| compound | symmetry | case | theory | remark | result |
|---|---|---|---|---|---|
| clean Ge(100)-p(2×2) surface with asymmetric dimers | - | N atom (in C6H18N3Zr; bonded to 2 C and Zr; one of 2 alike) of the adsorbed product of the step Zr(NMe2)4 → Zr(NMe2)3* + NMe2*, surface coverage 0.78 nm⁻² | HSE06 ΔSCF on r²SCAN+rVV10 geometries | not checked against measurements; the product may have lower forms | core-level shift (CLS) of N 1s relative to N with 2 C and one Zr as bonded neighbours in the isolated Zr(NMe2)4 molecule 0.24 eV |
| TiN(111), with a full layer of O in the places of the next N, and H on one O in three | - | N atom (in C8H27HfN4; bonded to H, 2 C and Hf; donating an H bond to O; one of 3 alike) of reacted Hf(NMe2)4 (turned into C8H27HfN4 (with H3 from the slab, on O)), coverage 0.62 per nm² | r²SCAN ΔSCF on r²SCAN+rVV10 geometries | not checked against measurements; an idealized termination; other products may be lower; the hole is probably overscreened in this small cell | N 1s core-level shift relative to N bonded to 2 C and Hf in gas-phase Hf(NMe2)4 (adsorbate-free surface's work function added) 1.50 eV; final-state (screening) part of the N 1s shift (relative to N bonded to 2 C and Hf in gaseous Hf(NMe2)4, after adding the adsorbate-free surface's work function) -1.27 eV |
| wurtzite GaN | P63mc | Ca on Ga's site next to interstitial F, charge -2, atom: N with 3 Ga at 1.86 to 1.92 Å and 1 Ca at 2.29 Å, 2.3 Å from the defect | PBEsol ΔSCF on r²SCAN geometries | such values missed their lab check | N 1s core-electron binding energy shift (ΔCEBE) relative to the pristine lattice -1.91 eV |
| bare W(110) | - | N atom (bonded to N, and to 3 W of the surface) of intact adsorbed N2O, coverage 0.88 per nm² | RPBE ΔSCF on r²SCAN+rVV10 geometries | not checked against measurements; at best metastable, as a reacted form is lower | N 1s XPS BE shift (ref. N bonded to N in N2O gas, adsorbate-free surface WF added) -5.68 eV |
| OH-covered β-Ga2O3(010) (terminal hydroxyl density 5.8 nm⁻², bridging hydroxyl density 5.8 nm⁻²) | - | N atom (in C4H12N2Sn; bonded to 2 C and Sn; one of 2 alike) of the adsorbed product of the step O-H* + O-Sn(NMe2)3* → (O)2Sn(NMe2)2* + HNMe2 (earlier: Sn(NMe2)4 binds at O-H and loses NMe2 as HNMe2), surface coverage 0.73 nm⁻² | r²SCAN ΔSCF on r²SCAN+rVV10 geometries | not checked against measurements; the product may have lower forms | N 1s core-level shift relative to N bonded to 2 C and Sn in gas-phase Sn(NMe2)4 -1.01 eV; N 1s XPS binding energy shift due to initial-state effects, relative to N attached to 2 C and Sn in tetrakis(dimethylamino)tin (TDMASn) vapor -0.28 eV; core-hole screening contribution to the nitrogen 1s shift relative to N bonded to 2 C and Sn in gaseous Sn(NMe2)4 -0.73 eV |
| clean AlN(10-10) | - | N atom (in C2H6N; bonded to 2 C, and to Al of the surface) of reacted Sn(NMe2)4 (split into C4H12N2Sn (on Al and N), C2H6N (on Al and N) and C2H6N (on Al)), surface coverage 0.59 nm⁻² | PBEsol ΔSCF on r²SCAN+rVV10 geometries | not checked against measurements; other products may be lower | N 1s core-level shift relative to N bonded to 2 C and Sn in gas-phase Sn(NMe2)4 -0.72 eV |
| pristine (0001) facet of α-phase Al2O3 | - | N atom (in C8H24N4Ta; bonded to 2 C and Ta, and to Al of the surface; one of 2 alike) of reacted Ta(NMe2)5 (split into C8H24N4Ta (on Al and O) and C2H6N (on Al)), surface coverage 0.73 nm⁻² | r²SCAN ΔSCF on r²SCAN+rVV10 geometries | not checked against measurements; other products may be lower | N 1s BE shift, ref. N bonded to 2 C and Ta in gaseous Ta(NMe2)5, averaged over 5 such atoms 1.42 eV; initial-state N 1s chemical shift relative to N bonded to 2 C and Ta in gaseous PDMAT, averaged over 5 such sites 2.03 eV; final-state contribution to the N 1s core-level shift vs. N bonded to 2 C and Ta in gas-phase Ta(NMe2)5, averaged over 5 such atoms -0.61 eV |
| Ru(0001)-(2×2) with 0.25 ML of O in hcp sites | - | N atom (bonded to 2 C and Hf, and to Ru of the surface) of intact adsorbed HfCp(NMe2)3, surface coverage 0.99 nm⁻² | r²SCAN ΔSCF on r²SCAN+rVV10 geometries | not checked against measurements | core-level N 1s binding-energy shift (relative to N bonded to 2 C and Hf in gaseous HfCp(NMe2)3, a mean over 3 such atoms, after adding the adsorbate-free surface's work function) 0.35 eV; initial-state part of the N 1s shift (relative to N bonded to 2 C and Hf in gaseous HfCp(NMe2)3, a mean over 3 such atoms, after adding the adsorbate-free surface's work function) 2.73 eV; final-state (screening) part of the N 1s shift (relative to N bonded to 2 C and Hf in gaseous HfCp(NMe2)3, a mean over 3 such atoms, after adding the adsorbate-free surface's work function) -2.38 eV |
| (2×2) phase of fcc-site O on Ir(111) at 1/4 ML coverage | - | N atom (bonded to 2 C and Zr; N-C 1.45 Å, N-Zr 2.11 Å) of intact adsorbed ZrCp(NMe2)3, surface coverage 0.98 nm⁻² | PBEsol ΔSCF on r²SCAN+rVV10 geometries | not checked against measurements; the hole is probably overscreened in this small cell; a charge-transfer final state, so the main line may lie higher | core-level N 1s binding-energy shift (relative to N bonded to 2 C and Zr in gaseous ZrCp(NMe2)3, a mean over 3 such atoms, after adding the adsorbate-free surface's work function) 0.22 eV |
| Si3N4-on-silicon system with (001) substrate orientation | - | N atom (bonded to 3 Si at 1.74 to 1.78 Å; 4.3 Å from the defect's centre; 4.5 Å into the amorphous Si3N4 from the interface) at an N vacancy (charge +1; 1.6 Å into the amorphous Si3N4 from the interface) in a stack | HSE06 ΔSCF | atoms' shifts narrowly missed their lab check; one small model of the interface | N 1s core-level shift relative to the same atom in the defect-free structure 0.26 eV |
| amorphous InGaZnO4 with 6.9 OH per nm² | - | N atom (bonded to 2 C and In, and to Ga of the surface; one of 2 alike) of intact adsorbed In(NMe2)3, coverage 0.86 per nm² | HSE06 ΔSCF on r²SCAN+rVV10 geometries | not checked against measurements; one small patch, and a learned potential made the glass; the surface is metastable, as it has a lower form | core-level N 1s binding-energy shift (relative to N bonded to 2 C and In in gaseous In(NMe2)3) 0.75 eV |
| h-BN | P6_3/mmc | vacancy–Be complex (V_{N}–Be_{B}), at the measured lattice, charge +2, atom: N with 2 B at 1.39 to 1.44 Å and 1 Be at 1.57 Å, 1.6 Å from the defect | HSE06 ΔSCF on r²SCAN geometries | such values missed their lab check | N 1s core-electron binding energy shift (ΔCEBE) relative to the pristine lattice 0.21 eV |
| bare NiAl(110) | - | N atom (in a molecule with no bond to the surface; bonded to 2 C and Ta; N-C 1.44 to 1.45 Å, N-Ta 2.04 Å; one of 4 alike) of intact adsorbed Ta(NMe2)5, coverage 1.08 per nm² | PBEsol ΔSCF on r²SCAN+rVV10 geometries | not checked against measurements; the hole is probably overscreened in this small cell | core-level N 1s binding-energy shift (relative to N bonded to 2 C and Ta in gaseous Ta(NMe2)5, a mean over 4 such atoms, after adding the adsorbate-free surface's work function) -0.39 eV |
| pristine (0001) facet of β-phase Si3N4 | - | N atom (bonded to 2 C and Sn; N-C 1.37 to 1.46 Å, N-Sn 2.10 Å) of intact adsorbed Sn(NMe2)4, surface coverage 0.67 nm⁻² | r²SCAN ΔSCF on r²SCAN+rVV10 geometries | not checked against measurements; the surface is metastable, as it has a lower form | N 1s core-level shift relative to N bonded to 2 C and Sn in gas-phase Sn(NMe2)4 1.20 eV; N 1s XPS binding energy shift due to initial-state effects, relative to N attached to 2 C and Sn in tetrakis(dimethylamino)tin (TDMASn) vapor 2.51 eV; core-hole screening contribution to the nitrogen 1s shift relative to N bonded to 2 C and Sn in gaseous Sn(NMe2)4 -1.31 eV |
| hydroxylated (-111) surface of monoclinic ZrO2 with 4.5 bridging OH groups per nm² | - | N atom (in C12H29N3Ta; bonded to C and Ta, and to Zr of the surface) of the adsorbed product of the step O-H* + Ta(NtBu)(NEt2)3 → O-Ta(NtBu)(NEt2)2* + HNEt2, surface coverage 0.75 nm⁻² | PBEsol ΔSCF on r²SCAN+rVV10 geometries | not checked against measurements; the product may have lower forms | core-level N 1s binding-energy shift (relative to N bonded to C and Ta in gaseous Ta(NtBu)(NEt2)3) -0.63 eV |
| pristine copper (111) substrate | - | N atom (bonded to 2 C and Zr; N-C 1.45 Å, N-Zr 2.06 Å) of intact adsorbed Zr(NEtMe)4, surface coverage 0.67 nm⁻² | r²SCAN ΔSCF on r²SCAN+rVV10 geometries | not checked against measurements | core-level N 1s binding-energy shift (relative to N bonded to 2 C and Zr in gaseous Zr(NEtMe)4, after adding the adsorbate-free surface's work function) 0.05 eV; initial-state part of the N 1s shift (relative to N bonded to 2 C and Zr in gaseous Zr(NEtMe)4, after adding the adsorbate-free surface's work function) 1.98 eV; final-state (screening) part of the N 1s shift (relative to N bonded to 2 C and Zr in gaseous Zr(NEtMe)4, after adding the adsorbate-free surface's work function) -1.93 eV |
| Si3N4 on polar Al0.25Ga0.75N surfaces | - | N atom (bonded to 3 Si at 1.66 to 1.76 Å; 5.3 Å from the defect's centre; 5.4 Å into the amorphous Si3N4 from the interface at the metal face (0001) of Al0.25Ga0.75N) at an N vacancy (charge 0; spin moment 1 μB; 3.7 Å into the amorphous Si3N4 from the interface at the N face (000-1) of Al0.25Ga0.75N) in a stack | r²SCAN ΔSCF on HSE06 geometries | atoms' shifts narrowly missed their lab check; one small model of the interface; the mean of any spin-split line; the carrier is trapped on other atoms nearby; includes this model's interface dipole | N 1s core-level shift (CLS) from the mean binding energy inside the Al0.25Ga0.75N in the absence of the defect 0.53 eV |
| pristine rhodium (111) substrate | - | N atom (bonded to H and 2 C, and to Rh of the surface) of intact adsorbed HNEtMe, surface coverage 1.01 nm⁻² | RPBE ΔSCF on r²SCAN+rVV10 geometries | not checked against measurements | core-level N 1s binding-energy shift (relative to N bonded to H and 2 C in gaseous HNEtMe, after adding the adsorbate-free surface's work function) 0.10 eV |
| SiO2 on Si3N4 | - | N atom (bonded to 2 Si at 1.69 to 1.75 Å and 1 Al at 1.76 Å; bonded to the added Al; 3.0 Å into the amorphous Si3N4 from the interface) at a Si dangling bond (backed by three N) with Al in place of the Si (charge 0; 1.8 Å into the amorphous Si3N4 from the interface) in a stack | PBEsol ΔSCF on HSE06 geometries | atoms' shifts narrowly missed their lab check; one small model of the interface | N 1s XPS peak shift toward higher binding energy from the average position inside the amorphous Si3N4 before the defect is introduced -0.43 eV; initial-state part of ΔEB(N 1s) w.r.t. the mean EB of interior sites in amorphous Si3N4 with the defect absent -0.50 eV; core-hole screening part of the nitrogen 1s XPS peak shift from the mean position inside the defect-free amorphous Si3N4 layer 0.07 eV |
| 4H-SiC | P63mc | Ti on Si's site next to interstitial N, 4H polytype, charge -1, on the Si site with 4 C at 1.88 to 1.89 Å and the C site with 4 Si at 1.88 to 1.90 Å, atom: N with 1 C at 1.38 Å, 1 Si at 1.63 Å and 1 Ti at 1.83 Å, part of the defect | r²SCAN ΔSCF | such values missed their lab check | N 1s binding energy minus that of nitrogen substituting for carbon in charge state +1 -3.26 eV; initial-state term of ΔEB(N 1s) (reference: N on the C site, defect charge +1) -3.31 eV; final-state contribution to the N 1s core-level shift relative to N on the C site in charge state +1 0.05 eV |
| low-cristobalite SiO2 (101) facet terminated by single silanols at 4.9/nm² | - | N atom (in C4H12NO3Si; bonded to 2 C and Si; accepting an H bond from O) of the adsorbed product of the step O-SiMe2(NMe2)* + O3 → O-SiMe(NMe2)(OOOMe)* (earlier: SiMe2(NMe2)2 binds at O-H and loses NMe2 as HNMe2), surface coverage 0.61 nm⁻² | PBEsol ΔSCF on r²SCAN+rVV10 geometries | not checked against measurements; the product may have lower forms | N 1s CLS (ref.: N bonded to 2 C and 1 Si in BDMADMS gas) 0.84 eV |
| clean GaAs(110) | - | N atom (bonded to 2 C and Ta; one of 4 alike) of intact adsorbed Ta(NMe2)5, surface coverage 0.74 nm⁻² | HSE06 ΔSCF on r²SCAN+rVV10 geometries | not checked against measurements | N 1s BE shift, ref. N bonded to 2 C and Ta in gaseous Ta(NMe2)5, averaged over 5 such atoms -0.09 eV |
| bare NiSi(010), in the setting Pnma, whose b is the shortest axis | - | N atom (bonded to 2 C and Ta) of intact adsorbed Ta(NtBu)(NEt2)3, coverage 0.44 per nm² | PBEsol ΔSCF on r²SCAN+rVV10 geometries | not checked against measurements; the thin slab distorts; the surface is metastable, as it has a lower form | core-level N 1s binding-energy shift (relative to N bonded to 2 C and Ta in gaseous Ta(NtBu)(NEt2)3, after adding the adsorbate-free surface's work function) 0.49 eV |
| bare, unpassivated (-111) surface of the monoclinic polymorph of HfO2 | - | N atom (in C8H24N4Ta; bonded to 2 C and Ta; N-C 1.45 to 1.46 Å, N-Ta 2.02 Å) of the adsorbed product of the step Ta(NMe2)5 → Ta(NMe2)4* + NMe2*, surface coverage 0.76 nm⁻² | HSE06 ΔSCF on r²SCAN+rVV10 geometries | not checked against measurements; the product may have lower forms | N 1s BE shift, ref. N bonded to 2 C and Ta in gaseous Ta(NMe2)5, averaged over 5 such atoms 0.37 eV |